* tetragonal SmCr2Si2 (I4/mmm, no. 139): r²SCAN plasma frequency ωp 3.05 eV, rms Fermi velocity ⟨v_F²⟩^(1/2) 3.76 ×10⁵ m/s, λ × ρ0 21.6 ×10⁻¹⁶ Ω m², minimum plasma frequency 2.63 eV, ωp,max 3.24 eV, resistivity–mean free path product along the best axis 19.8 ×10⁻¹⁶ Ω m²
* monoclinic Ba8RhIr2 (C2/m, no. 12): r2SCAN+rVV10 plasma frequency ωp 1.95 eV, rms Fermi velocity ⟨v_F²⟩^(1/2) 3.11 ×10⁵ m/s, λ × ρ0 42.6 ×10⁻¹⁶ Ω m², minimum plasma frequency 1.78 eV, ωp,max 2.18 eV, resistivity–mean free path product along the best axis 34.9 ×10⁻¹⁶ Ω m²
* orthorhombic BaCaNi3Ge2 (Pmma, no. 51): r²SCAN plasma frequency ωp 2.56 eV, rms Fermi velocity ⟨v_F²⟩^(1/2) 3.06 ×10⁵ m/s, λ × ρ0 24.9 ×10⁻¹⁶ Ω m², minimum plasma frequency 0.98 eV, ωp,max 3.21 eV, resistivity–mean free path product along the best axis 16.1 ×10⁻¹⁶ Ω m²
* Sr2TaNbO6 (Fm-3m): r²SCAN plasma frequency ωp 4.86 eV, rms Fermi velocity ⟨v_F²⟩^(1/2) 7.08 ×10⁵ m/s, λ × ρ0 14.7 ×10⁻¹⁶ Ω m²
* Sc3Ag2 (P4/mmm): r²SCAN plasma frequency ωp 3.36 eV, rms Fermi velocity ⟨v_F²⟩^(1/2) 3.41 ×10⁵ m/s, λ × ρ0 17.1 ×10⁻¹⁶ Ω m², minimum plasma frequency 1.47 eV, ωp,max 3.99 eV, resistivity–mean free path product along the best axis 12.6 ×10⁻¹⁶ Ω m²
* tetragonal Sc5ZrNi4 (P4/mmm, no. 123): r²SCAN plasma frequency ωp 4.50 eV, rms Fermi velocity ⟨v_F²⟩^(1/2) 4.34 ×10⁵ m/s, λ × ρ0 11.3 ×10⁻¹⁶ Ω m², minimum plasma frequency 3.11 eV, ωp,max 5.05 eV, resistivity–mean free path product along the best axis 9.23 ×10⁻¹⁶ Ω m²
* cubic perovskite BaNbO3: r²SCAN plasma frequency ωp 4.69 eV, rms Fermi velocity ⟨v_F²⟩^(1/2) 6.82 ×10⁵ m/s, λ × ρ0 15.2 ×10⁻¹⁶ Ω m²
* orthorhombic Mn4NiPt5 (Pmmm, no. 47): r²SCAN plasma frequency ωp 2.95 eV, rms Fermi velocity ⟨v_F²⟩^(1/2) 3.20 ×10⁵ m/s, λ × ρ0 21.5 ×10⁻¹⁶ Ω m², minimum plasma frequency 2.65 eV, ωp,max 3.39 eV, resistivity–mean free path product along the best axis 17.6 ×10⁻¹⁶ Ω m²
* hexagonal ReTc (P-6m2, no. 187): r²SCAN plasma frequency ωp 7.37 eV, rms Fermi velocity ⟨v_F²⟩^(1/2) 6.14 ×10⁵ m/s, λ × ρ0 6.00 ×10⁻¹⁶ Ω m², minimum plasma frequency 7.23 eV, ωp,max 7.65 eV, resistivity–mean free path product along the best axis 5.77 ×10⁻¹⁶ Ω m²
* orthorhombic CaCo2AsN (Cmcm, no. 63): r²SCAN plasma frequency ωp 1.78 eV, rms Fermi velocity ⟨v_F²⟩^(1/2) 1.62 ×10⁵ m/s, λ × ρ0 28.7 ×10⁻¹⁶ Ω m², minimum plasma frequency 1.72 eV, ωp,max 1.87 eV, resistivity–mean free path product along the best axis 25.0 ×10⁻¹⁶ Ω m²
* rhombohedral Ca2S (R-3m, no. 166): r2SCAN+rVV10 plasma frequency ωp 1.98 eV, rms Fermi velocity ⟨v_F²⟩^(1/2) 3.52 ×10⁵ m/s, λ × ρ0 47.4 ×10⁻¹⁶ Ω m², minimum plasma frequency 1.07 eV, ωp,max 2.30 eV, resistivity–mean free path product along the best axis 35.0 ×10⁻¹⁶ Ω m²
* orthorhombic SrCuZn2Al (Imm2, no. 44): r²SCAN plasma frequency ωp 5.74 eV, rms Fermi velocity ⟨v_F²⟩^(1/2) 7.01 ×10⁵ m/s, λ × ρ0 11.3 ×10⁻¹⁶ Ω m², minimum plasma frequency 4.98 eV, ωp,max 6.14 eV, resistivity–mean free path product along the best axis 9.70 ×10⁻¹⁶ Ω m²
* La2YSn7 (Cmmm): r²SCAN plasma frequency ωp 3.52 eV, rms Fermi velocity ⟨v_F²⟩^(1/2) 5.89 ×10⁵ m/s, λ × ρ0 26.6 ×10⁻¹⁶ Ω m², minimum plasma frequency 1.92 eV, ωp,max 4.29 eV, resistivity–mean free path product along the best axis 18.5 ×10⁻¹⁶ Ω m²
* tetragonal Gd2CuZnAs2O2 (P-4m2, no. 115): r²SCAN plasma frequency ωp 2.95 eV, rms Fermi velocity ⟨v_F²⟩^(1/2) 5.77 ×10⁵ m/s, λ × ρ0 34.4 ×10⁻¹⁶ Ω m², minimum plasma frequency 0.66 eV, ωp,max 3.58 eV, resistivity–mean free path product along the best axis 23.5 ×10⁻¹⁶ Ω m²
* Ba2Y3Se6 (C2/m): r2SCAN+rVV10 plasma frequency ωp 2.48 eV, rms Fermi velocity ⟨v_F²⟩^(1/2) 5.15 ×10⁵ m/s, λ × ρ0 42.0 ×10⁻¹⁶ Ω m², minimum plasma frequency 2.28 eV, ωp,max 2.65 eV, resistivity–mean free path product along the best axis 37.0 ×10⁻¹⁶ Ω m²
* trigonal V3Mn8Ga (P3m1, no. 156): r²SCAN plasma frequency ωp 1.91 eV, rms Fermi velocity ⟨v_F²⟩^(1/2) 1.55 ×10⁵ m/s, λ × ρ0 28.4 ×10⁻¹⁶ Ω m², minimum plasma frequency 1.28 eV, ωp,max 2.15 eV, resistivity–mean free path product along the best axis 23.2 ×10⁻¹⁶ Ω m²
* monoclinic Ti8CN2 (C2/m, no. 12): r²SCAN plasma frequency ωp 1.76 eV, rms Fermi velocity ⟨v_F²⟩^(1/2) 2.02 ×10⁵ m/s, λ × ρ0 36.1 ×10⁻¹⁶ Ω m², minimum plasma frequency 1.63 eV, ωp,max 1.95 eV, resistivity–mean free path product along the best axis 29.3 ×10⁻¹⁶ Ω m²
* NbW5Mo2 (I4/mmm): r²SCAN plasma frequency ωp 7.40 eV, rms Fermi velocity ⟨v_F²⟩^(1/2) 9.35 ×10⁵ m/s, λ × ρ0 8.95 ×10⁻¹⁶ Ω m²
* hexagonal ScCrC2 (P63/mmc, no. 194): r²SCAN plasma frequency ωp 3.35 eV, rms Fermi velocity ⟨v_F²⟩^(1/2) 3.52 ×10⁵ m/s, λ × ρ0 15.8 ×10⁻¹⁶ Ω m², minimum plasma frequency 2.69 eV, ωp,max 3.64 eV, resistivity–mean free path product along the best axis 13.3 ×10⁻¹⁶ Ω m²
* cubic Co4PdSe8 (F-43m, no. 216): r²SCAN plasma frequency ωp 2.25 eV, rms Fermi velocity ⟨v_F²⟩^(1/2) 3.07 ×10⁵ m/s, λ × ρ0 35.0 ×10⁻¹⁶ Ω m²
* hexagonal YZn5 (P6/mmm, no. 191): r²SCAN plasma frequency ωp 5.31 eV, rms Fermi velocity ⟨v_F²⟩^(1/2) 7.89 ×10⁵ m/s, λ × ρ0 14.2 ×10⁻¹⁶ Ω m², minimum plasma frequency 5.08 eV, ωp,max 5.75 eV, resistivity–mean free path product along the best axis 13.0 ×10⁻¹⁶ Ω m²
* Hf3NiIr2Ga2Al (Amm2): r²SCAN plasma frequency ωp 1.80 eV, rms Fermi velocity ⟨v_F²⟩^(1/2) 3.28 ×10⁵ m/s, λ × ρ0 55.8 ×10⁻¹⁶ Ω m², minimum plasma frequency 0.96 eV, ωp,max 2.80 eV, resistivity–mean free path product along the best axis 25.8 ×10⁻¹⁶ Ω m²
* tetragonal Ti2Ge (I4/mcm, no. 140): r²SCAN plasma frequency ωp 3.35 eV, rms Fermi velocity ⟨v_F²⟩^(1/2) 3.84 ×10⁵ m/s, λ × ρ0 18.2 ×10⁻¹⁶ Ω m², minimum plasma frequency 2.68 eV, ωp,max 4.40 eV, resistivity–mean free path product along the best axis 11.2 ×10⁻¹⁶ Ω m²
* orthorhombic La3BC3 (Cmcm, no. 63): r²SCAN plasma frequency ωp 0.40 eV, rms Fermi velocity ⟨v_F²⟩^(1/2) 1.83 ×10⁵ m/s, λ × ρ0 603 ×10⁻¹⁶ Ω m², minimum plasma frequency 0.19 eV, ωp,max 0.52 eV, resistivity–mean free path product along the best axis 350 ×10⁻¹⁶ Ω m²
* tetragonal Sc2ZrIr9 (P4/mmm, no. 123): r²SCAN plasma frequency ωp 5.41 eV, rms Fermi velocity ⟨v_F²⟩^(1/2) 3.97 ×10⁵ m/s, λ × ρ0 7.51 ×10⁻¹⁶ Ω m², minimum plasma frequency 4.93 eV, ωp,max 5.64 eV, resistivity–mean free path product along the best axis 6.97 ×10⁻¹⁶ Ω m²
* Sr3Cu4Au2 (C2/m): r²SCAN plasma frequency ωp 4.92 eV, rms Fermi velocity ⟨v_F²⟩^(1/2) 7.87 ×10⁵ m/s, λ × ρ0 16.5 ×10⁻¹⁶ Ω m², minimum plasma frequency 3.84 eV, ωp,max 5.43 eV, resistivity–mean free path product along the best axis 13.9 ×10⁻¹⁶ Ω m²
* Sc3AuZn8 (R3m): r²SCAN plasma frequency ωp 2.97 eV, rms Fermi velocity ⟨v_F²⟩^(1/2) 3.46 ×10⁵ m/s, λ × ρ0 20.5 ×10⁻¹⁶ Ω m², minimum plasma frequency 2.70 eV, ωp,max 3.10 eV, resistivity–mean free path product along the best axis 18.4 ×10⁻¹⁶ Ω m²
* triclinic Ni4CuAl (P-1, no. 2): r²SCAN plasma frequency ωp 4.35 eV, rms Fermi velocity ⟨v_F²⟩^(1/2) 3.21 ×10⁵ m/s, λ × ρ0 10.6 ×10⁻¹⁶ Ω m², minimum plasma frequency 4.13 eV, ωp,max 4.61 eV, resistivity–mean free path product along the best axis 9.56 ×10⁻¹⁶ Ω m²
* BaPt2 (Fd-3m): r²SCAN plasma frequency ωp 3.40 eV, rms Fermi velocity ⟨v_F²⟩^(1/2) 4.65 ×10⁵ m/s, λ × ρ0 20.5 ×10⁻¹⁶ Ω m²
* tetragonal CaRhZnGe2 (I-4m2, no. 119): r²SCAN plasma frequency ωp 4.59 eV, rms Fermi velocity ⟨v_F²⟩^(1/2) 5.35 ×10⁵ m/s, λ × ρ0 13.2 ×10⁻¹⁶ Ω m², minimum plasma frequency 4.41 eV, ωp,max 4.67 eV, resistivity–mean free path product along the best axis 12.5 ×10⁻¹⁶ Ω m²
* Ce2PbH2 (I4/mmm): r²SCAN plasma frequency ωp 1.44 eV, rms Fermi velocity ⟨v_F²⟩^(1/2) 2.61 ×10⁵ m/s, λ × ρ0 67.6 ×10⁻¹⁶ Ω m², minimum plasma frequency 1.33 eV, ωp,max 1.64 eV, resistivity–mean free path product along the best axis 59.8 ×10⁻¹⁶ Ω m²
* NdCo4B (P6/mmm): r²SCAN plasma frequency ωp 3.10 eV, rms Fermi velocity ⟨v_F²⟩^(1/2) 3.16 ×10⁵ m/s, λ × ρ0 18.8 ×10⁻¹⁶ Ω m², minimum plasma frequency 2.69 eV, ωp,max 3.78 eV, resistivity–mean free path product along the best axis 16.7 ×10⁻¹⁶ Ω m²